DFT results

Crystal  Symmetry  Case  measured  Method  Remark  Result
ordered InP0.5Sb0.5(11-20) slab  R3m  d_slab = 8.8 Å  -  DFT-PBEsol  -  avg. NN distance r_NN 2.600 Å; geometric slab thickness excluding atomic radii 7.680 Å; shortest interatomic distance 2.523 Å
Ga3PO7  R3m  neutral lithium interstitial, 33-atom cell, chemical potentials of the pure elements  -  DFT-PBE  doubtful: it includes the strain energy of another functional's geometry  formation enthalpy 0.9 eV
RuCoAl2 intermetallic  P4/mmm  (110)-oriented surface, d_slab = 8.2 Å  -  DFT-PBEsol  -  electron work function 4.9 eV
BiMnSbTe4  -  silicon on the antimony site in a sheet, substitution level 1/4  -  DFT-PBEsol  -  cell length a 4.179 Å; geometric thickness (center to center of the outermost atoms) 10.72 Å; average nearest-neighbor distance at the 6-coordinate dopant site 2.891 Å; ΔA_atom/A_atom -2.128 %
yttrium oxide Y2O3  R-3c  (0001)-oriented surface, d_slab = 7.5 Å  Y2O3 (Ia-3): electron affinity 1.84 eV  DFT (LDA)  -  electron affinity (EA) 1.7 eV
zirconium molybdenum tungsten nitride ZrMoWN3  Cmc2_1  -  -  DFT-r2SCAN  -  calculated density 10.59 g/cm³; avg. NN distance r_NN 2.182 Å; cell length a 2.958 Å; cell length b 15.06 Å; lattice parameter c 5.817 Å; average bond length from Mo to its 6 closest atoms 2.224 Å
Pd4S  P-421c  (100) surface, 7.8 Å film  -  DFT-PBE  -  surface energy per unit area 1.2 J m-2
ordered Ta0.5Nb0.5P  Imm2  -  -  PET-OMat-S+D3(BJ) (machine-learned potential)  -  formation energy per atom -1.0 eV/atom
VS2O8  R3  fluorine on the oxygen site (site 8 of 8), substitution level 1/24  -  DFT-PBE  -  total magnetic moment per cell 4 Bohr magnetons; largest on-site spin moment 1.204 Bohr magnetons
TaSi3C4  P3m1  -  -  DFT-PBEsol  -  cell volume per atom 11 Å^3/atom
Ba3Cd2Sb4  C2/m  (010) surface, 9.9 Å film  -  DFT-PBEsol  doubtful  electron work function 3.4 eV
Ga2CO(11-20) slab  P3m1  d_slab = 6.7 Å  -  DFT-PBE  doubtful  D(E) averaged from about 0.2 eV below to about 0.2 eV above E_F 0.084 states/eV per atom